First-principles data

DFT (r2SCAN) gives the (110) surface of HfNbC2 (P4/mmm) (9.1 Å film) a mean nearest-neighbour (NN) spacing of 2.197 Å, a z_max − z_min of the slab's atomic positions of 6.852 Å and a closest atom–atom distance of 2.057 Å.
PBE+D3(BJ) gives a two-dimensional structure of HfSSe (#156) (2-layer-thick film) a mean nearest-neighbour (NN) spacing of 2.586 Å, a thickness between the outermost atoms of 8.992 Å and a mean interlayer distance of 5.955 Å.
DFT-PBE gives the (11-20) surface of Ga3Al2Sb5 (R3m) (6.6 Å film) a mean nearest-neighbour (NN) spacing of 2.689 Å, a z_max − z_min of the slab's atomic positions of 4.930 Å and a closest atom–atom distance of 2.675 Å.
DFT-PBEsol predicts that WPtNi(100) (#44) (4.1 Å thick film) has a mean nearest-neighbour (NN) spacing of 2.487 Å, a z_max − z_min of the slab's atomic positions of 2.727 Å and a closest atom–atom distance of 2.308 Å.
DFT-PBEsol predicts that LaZn2(110) (#74) (7.9 Å thick film) has a mean nearest-neighbour (NN) spacing of 2.712 Å, a z_max − z_min of the slab's atomic positions of 6.829 Å and a closest atom–atom distance of 2.550 Å.
DFT-PBEsol predicts that GaAlAsSb(11-20) (#160) (12.6 Å thick film) has a mean nearest-neighbour (NN) spacing of 2.506 Å, a z_max − z_min of the slab's atomic positions of 11.47 Å and a closest atom–atom distance of 2.438 Å.
DFT-PBE predicts that HfLiGa(11-20) (#187) (11.0 Å thick film) has a mean nearest-neighbour (NN) spacing of 2.647 Å, a z_max − z_min of the slab's atomic positions of 9.883 Å and a closest atom–atom distance of 2.460 Å.
DFT (r2SCAN) predicts that aluminum(10-11) (#166) (5.8 Å thick film) has a mean nearest-neighbour (NN) spacing of 2.576 Å, a z_max − z_min of the slab's atomic positions of 4.661 Å and a closest atom–atom distance of 2.543 Å.
PBE+D3(BJ) predicts that a sheet of InGaS2 (R3m) (2 layers) has a mean nearest-neighbour (NN) spacing of 2.447 Å, a thickness between the outermost atoms of 12.84 Å and a mean interlayer distance of 7.898 Å.
DFT-PBEsol gives a (100)-oriented slab of manganese phosphide (≈8 Å thick, P → B substitution at the outermost P sites) a mean nearest-neighbour (NN) spacing of 2.150 Å, a thickness between the outermost atoms of 5.787 Å and a distance from a substituent to the closest unsubstituted atom of the slab of 2.062 Å.
DFT (r2SCAN) predicts that silicon carbide(100) (#12) (14.9 Å thick film) has a mean nearest-neighbour (NN) spacing of 1.732 Å, a z_max − z_min of the slab's atomic positions of 13.35 Å and a closest atom–atom distance of 1.546 Å.
DFT (LDA) predicts that copper chromium diselenide(11-20) (#160) (3.6 Å thick film) has a mean nearest-neighbour (NN) spacing of 2.327 Å, a z_max − z_min of the slab's atomic positions of 2.401 Å and a closest atom–atom distance of 2.318 Å.
DFT-PBEsol gives orthorhombic zinc silicon nitride(100) (#33) (13.1 Å thick film) a mean nearest-neighbour (NN) spacing of 1.774 Å, a z_max − z_min of the slab's atomic positions of 11.61 Å and a closest atom–atom distance of 1.644 Å.
DFT-PBEsol predicts that diruthenium phosphide(010) (#62) (3.8 Å thick film) has a mean nearest-neighbour (NN) spacing of 2.325 Å, a z_max − z_min of the slab's atomic positions of 1.927 Å and a closest atom–atom distance of 2.317 Å.
DFT-PBEsol gives a sheet of Hf2ZrSnSe4Te3S a mean nearest-neighbour (NN) spacing of 2.671 Å, a thickness between the outermost atoms of 3.388 Å, a lattice parameter along the a axis of 7.678 Å, a unit-cell parameter b of 13.33 Å, a mean interatomic distance between zirconium and its 6 nearest neighbouring atoms of 2.736 Å and a mean interatomic distance between tin and its 6 nearest neighbouring atoms of 2.832 Å.
DFT-PBEsol predicts that CoAgAl2(110) (#99) (6.8 Å thick film) has a mean nearest-neighbour (NN) spacing of 2.465 Å, a z_max − z_min of the slab's atomic positions of 4.829 Å and a closest atom–atom distance of 2.301 Å.
rev-vdW-DF2 gives a two-dimensional structure of lead(II) bromide (#62) (2-layer-thick film) a mean nearest-neighbour (NN) spacing of 3.048 Å, a thickness between the outermost atoms of 9.942 Å and a mean interlayer distance of 6.539 Å.
DFT-PBE predicts that orthorhombic zinc germanium nitride(100) (13.8 Å thick film) has a mean nearest-neighbour (NN) spacing of 1.879 Å, a z_max − z_min of the slab's atomic positions of 12.21 Å and a closest atom–atom distance of 1.767 Å.
DFT (LDA) gives palladium disulfide(010) (#61) (8.4 Å thick film) a mean nearest-neighbour (NN) spacing of 2.137 Å, a z_max − z_min of the slab's atomic positions of 7.052 Å and a closest atom–atom distance of 2.028 Å.
DFT-PBEsol predicts that HZO(001) (#14) (5.4 Å thick film) has a mean nearest-neighbour (NN) spacing of 1.960 Å, a z_max − z_min of the slab's atomic positions of 4.245 Å and a closest atom–atom distance of 1.936 Å.
DFT-PBEsol gives the (100) surface of ThCr2Si2-type BaPd2As2 (I4/mmm) (4.5 Å film) a mean nearest-neighbour (NN) spacing of 2.589 Å, a z_max − z_min of the slab's atomic positions of 2.430 Å and a closest atom–atom distance of 2.474 Å.
DFT-PBEsol gives wurtzite mercuric telluride(10-10) (12.0 Å thick film) a mean nearest-neighbour (NN) spacing of 2.773 Å, a z_max − z_min of the slab's atomic positions of 9.798 Å and a closest atom–atom distance of 2.711 Å.
DFT (r2SCAN) predicts that Li3Cl2I(110) (#139) (11.0 Å thick film) (remark: doubtful) has a mean nearest-neighbour (NN) spacing of 2.522 Å and a closest atom–atom distance of 2.369 Å.
DFT-PBEsol gives wurtzite magnesium telluride(10-10) (4.0 Å thick film) a mean nearest-neighbour (NN) spacing of 2.720 Å, a z_max − z_min of the slab's atomic positions of 1.998 Å and a closest atom–atom distance of 2.720 Å.
DFT-PBE predicts that TiGeSi(001) (#13) (12.1 Å thick film) has a mean nearest-neighbour (NN) spacing of 2.552 Å, a z_max − z_min of the slab's atomic positions of 11.35 Å and a closest atom–atom distance of 2.472 Å.
DFT-PBEsol predicts that TaMoC2(100) (#44) (7.4 Å thick film) has a mean nearest-neighbour (NN) spacing of 2.110 Å, a z_max − z_min of the slab's atomic positions of 5.781 Å and a closest atom–atom distance of 1.994 Å.
DFT-PBEsol gives hafnium orthosilicate(110) (#216) (8.7 Å thick film) a mean nearest-neighbour (NN) spacing of 1.669 Å, a z_max − z_min of the slab's atomic positions of 8.676 Å and a closest atom–atom distance of 1.544 Å.
DFT-PBEsol gives the (010) surface of AuAlS3 (Cc) (11.3 Å film) a mean nearest-neighbour (NN) spacing of 2.260 Å, a z_max − z_min of the slab's atomic positions of 9.724 Å and a closest atom–atom distance of 2.151 Å.
DFT-PBEsol gives triniobium tin(111) (#221) (9.6 Å thick film) a mean nearest-neighbour (NN) spacing of 2.847 Å, a z_max − z_min of the slab's atomic positions of 7.890 Å and a closest atom–atom distance of 2.812 Å.
PBE+D3(BJ) gives a two-dimensional structure of Sb2STe2 (#160) (1 layer thick) a mean nearest-neighbour (NN) spacing of 2.897 Å, a thickness between the outermost atoms of 7.158 Å and a lattice parameter along the a axis of 4.117 Å.
DFT-PBEsol gives Sc4GaN5(110) (#12) (8.9 Å thick film) a mean nearest-neighbour (NN) spacing of 2.043 Å, a z_max − z_min of the slab's atomic positions of 7.947 Å and a closest atom–atom distance of 1.884 Å.
DFT-PBE predicts that bismuth oxyselenide(101) (#139) (11.2 Å thick film) has a mean nearest-neighbour (NN) spacing of 2.360 Å, a z_max − z_min of the slab's atomic positions of 9.765 Å and a closest atom–atom distance of 2.173 Å.